{"formula": "hcp Tc", "sg": "P6_3/mmc", "measured": "shear modulus = 122 GPa (hcp, polycrystal, 298 K), Young's modulus = 322 GPa (hcp), Poisson's ratio = 0.31 (hcp)", "xc": "GGA-PBE", "rigidity modulus μ of the isotropic aggregate [GPa]": 135, "tensile modulus (isotropic) [GPa]": 352, "isotropic Poisson's ratio": 0.304, "elastic modulus C11 [GPa]": 486, "elastic modulus C12 [GPa]": 228, "elastic modulus C13 [GPa]": 179}
{"formula": "Ca2CuO3", "sg": "Immm", "xc": "r²SCAN", "rigidity modulus μ of the isotropic aggregate [GPa]": 71.0, "tensile modulus (isotropic) [GPa]": 179, "isotropic Poisson's ratio": 0.262, "elastic modulus C11 [GPa]": 192, "elastic modulus C12 [GPa]": 38.8, "elastic modulus C13 [GPa]": 49.6}